Simulation summary

* trigonal Hg6S4SeTe [P3m1], -2% axial strain in the [11-20] direction: DFT (PBEsol) strain energy 1.272 meV per atom, longitudinal stress in uniaxial tension (+) or compression (−) -0.778 GPa
* hexagonal La2O3 [P-3m1]: DFT (r2SCAN) elastic stiffness constant C33 133.8 GPa, elastic stiffness constant C44 63.77 GPa, VRH Poisson's ratio 0.343, longitudinal acoustic velocity (polycrystalline average) 5.215 km s⁻¹, isotropic aggregate VS 2.547 km s⁻¹, θD from elastic constants 335.1 K [experimental value: Debye temperature 433 K]
* NaLiB2C2 [P-6m2], +3% uniaxial strain along [0001], other dimensions held: DFT (r2SCAN) CBM effective mass 1.14 mₑ
* monoclinic V2GeO6 [C2/m], in the ferromagnetic phase: MS-B86bl (remark: doubtful: it includes the strain energy of another functional's geometry) formation energy from the elements -1.98 eV per atom
* C14H18Br2N2Pd [P-1]: rVV10 theoretical minimum direct energy gap 2.044 eV
* orthorhombic Hf3TaSiGe [Ama2]: PET-OMat-S (machine-learned potential) G_VRH 98.57 GPa, E_VRH 242.0 GPa, Γ-point frequency of the computational cell's topmost phonon branch 347.5 cm⁻¹, energy relative to the C2 ordering -3.253 meV per atom, VRH Poisson's ratio 0.228, longitudinal acoustic velocity (polycrystalline average) 4.763 km s⁻¹
* triclinic KHSO3 [P-1]: MACE-MPA-0 (machine-learned potential) mean atomic volume 15.4 Å^3/atom
* cubic VPt [Pm-3m], in the TiPt lattice: PBEsol+SOC net magnetization 1.03 μB/atom